Fe₁₃Si₃ (Pm3̄m) by SevenNet-0 (machine-learned potential) → formation energy from the elements -0.26 eV per atom
Ni₇Sm₄Ge₆ (Im3̄m) by DFT (PBE) → formation energy from the elements -0.59 eV per atom